Calculated properties

crystal; symmetry; system; theory; remark; substitution energy [eV]
Hg7Se3Te4; Cm; point defect Ga_Hg (site 6 of 7), 1 out of 21; mBEEF; doubtful: it includes the strain energy of another functional's geometry; -0.2
Sr3Ga2As4; C2/c; point defect Y_Sr (6-fold site), 1 out of 12; DFT-HSE06; doubtful: it includes the strain energy of another functional's geometry; 0.5
Mg3Y2Si3N8; Pm; Sn substituting for Si (site 2 of 2), 1 in 6; DFT-PBEsol; -; 3.6
hexagonal zirconium monoxide; -; point defect Rh_Zr (6-fold site), 1 out of 18; DFT-r2SCAN; -; 5.2
ordered GaTe0.25Se0.75; Pmn2_1; point defect Br_Te, 1 out of 4; rVV10; doubtful; -0.3
ZrTi2N3; P-3m1; point defect C_N (site 2 of 4), 1 out of 24; DFT-HSE06; -; 1.3
Sr4Bi2Sb; I-42d; point defect Sn_Sb, 1 out of 4; rev-vdW-DF2; doubtful: it includes the strain energy of another functional's geometry; 1.2
Na2MgAlF7; Imma; Cl substituting for F (next to 1 Al), 1 in 28; r²SCAN+D3(BJ)-ATM; doubtful: it includes the strain energy of another functional's geometry; 2.6
SrLaIr2Ga2; P-3m1; point defect Cu_Ir, 1 out of 8; DFT-HSE06; -; 0.9
Zn3Al2Sn3N8; P-4; point defect Ga_Al (site 2 of 2), 1 out of 4; DFT-PBEsol; -; 1.8
Cd2Zn2STe3; Pm; point defect Al_Zn (next to 4 Te), 1 out of 8; DFT-PBEsol; doubtful; 0.8
fergusonite lutetium niobate; -; point defect Mn_Nb, 1 out of 4; DFT-PBEsol; doubtful: two programs disagree under PBEsol; 5.1
La2IrPd; Fm-3m; Mn substituting for Ir, 1 in 8; DFT-HSE06; -; 1.6
Ag3Cu2InSn2; Pm; point defect Au_Ag (next to 2 Ag, 4 Cu, 2 In and 3 Sn), 1 out of 12; optB88-vdW; doubtful: it includes the strain energy of another functional's geometry; -0.2
HfGeSi2O8; Cmm2; S substituting for O (next to 1 Ge, 1 Hf and 1 Si), 1 in 16; TM; doubtful: it includes the strain energy of another functional's geometry; 4.6
NbAu2; P6/mmm; point defect Bi_Nb, 1 out of 9; SevenNet-0 (machine-learned potential); -; 1.6
AuGaSe2; P42/m; I substituting for Se, 1 in 16; rev-vdW-DF2; doubtful: it includes the strain energy of another functional's geometry; 1.0
Cd2Zn4S3Se3; Pm; I substituting for Se (site 2 of 3), 1 in 6; MACE-MPA-0+D3(BJ) (machine-learned potential); -; 0.6
hexagonal LiO; P63/mmc; Ge substituting for O, 1 in 16; SevenNet-l3i5+D3(BJ) (machine-learned potential); -; -1.5
Zr8Al4CN3; P-3m1; point defect Si_Al (site 2 of 2), 1 out of 12; DFT-HSE06; -; -0.1
V2MoFe; Fm-3m; point defect Ru_Fe, 1 out of 8; DFT-r2SCAN; -; -1.0
FeCo2AlC; P2/m; point defect Mo_Fe, 1 out of 6; DFT (LDA); doubtful: it includes the strain energy of another functional's geometry; 1.1
NaVO2F2; P2_1; point defect Pb_Na, 1 out of 4; DFT-HSE06; doubtful: it includes the strain energy of another functional's geometry; 1.9
PtTa2Se6; -; point defect W_Ta in a sheet, 1 out of 6; DFT-r2SCAN; -; 1.9